Computed values

We ran LDA on a neutral Te vacancy (next to 3 Ga and 3 Ge) in InGeGaTe3 [P3m1] (24-atom cell) and found that its density of states within about 0.4 eV of the Fermi energy is 0.400 states/eV per atom. We ran HSE on hafnium incorporated on the ytterbium sublattice (9-fold site) in Yb$_{5}$Ag$_{3}$ [Fmmm] (1 in 20) (remark: doubtful) and found that its density of states within about 0.4 eV of the Fermi energy is 0.558 states/eV per atom. When Al5BN3As3 [P3m1] is calculated with GGA-PBEsol, the density of states within about 0.4 eV of the Fermi energy is 0.147 states/eV per atom. We ran r²SCAN+D3(BJ) on phosphorus incorporated on the selenium sublattice (site 2 of 8) in Pt$_{5}$Se$_{8}$Te$_{2}$ [P3m1] (1 in 32) and found that its density of states within about 0.4 eV of the Fermi energy is 0.265 states/eV per atom. When Cr$_{5}$MnRh$_{6}$ [Cmmm] is calculated with GGA-PBEsol (remark: not the ground state; doubtful), the density of states within about 0.4 eV of the Fermi energy is 1.058 states/eV per atom, the degree of spin polarisation around E$_{F}$ is 17.18 % and the max. atomic spin moment m$_{s}$ is 2.567 μB. When a neutral Ga-on-Ti antisite (11-fold site) in Ti5GaSi2 [I4/mcm] (32-atom cell) is calculated with GGA-PBEsol, the density of states within about 0.4 eV of the Fermi energy is 1.004 states/eV per atom. When Ni substituting for Al (11-fold site) in Fe5Al8 [I-43m] (1 in 16) is calculated with HSEsol, the density of states within about 0.4 eV of the Fermi energy is 0.264 states/eV per atom, the degree of spin polarisation around E$_{F}$ is -17.93 %, the cell spin magnetic moment is 20.93 μB and the max. atomic spin moment m$_{s}$ is 2.850 μB. When scandium incorporated on the zirconium sublattice in ZrMnFeP$_{2}$ [I$\bar{4}$m2] (1 in 5) is calculated with r²SCAN+SOC, the density of states within about 0.4 eV of the Fermi energy is 0.534 states/eV per atom.